First-principles data

MS2 predicts that the (001) facet of low cristobalite (silicon dioxide) (8.8 Å thick film) has an ionization energy of 8.24 eV. Measurements on SiO2 (amorphous) find an ionisation energy of 9.4 eV. DFT-LDA predicts that a neutral Se-on-S antisite (next to 2 Bi and 4 Sc) in a sheet of ScBiSSeTe (20-atom cell) (remark: doubtful) has an ionization energy of 5.69 eV. BLYP gives the (11-20) surface of ZnGeN2 in R3m (6.4 Å film) an ionization energy of 5.35 eV. GGA-PBE predicts that the Cd2HgS2Te(11-20) surface in P3m1 (4.3 Å thick film) has an ionization energy of 5.56 eV.